Simulation summary

1. Al1 N1 Ti2 in P6₃/mmc, no. 194, Cr interstitial migration: r2SCAN q_Bader(Cr) at the transition state -1.84 e, μ(Cr) at the transition state 3.06 μ_B, relaxation volume at the saddle point 13.8 Å3, shortest Cr–Al separation in the transition-state geometry 2.28 Å, shortest Cr–Ti separation in the transition-state geometry 2.71 Å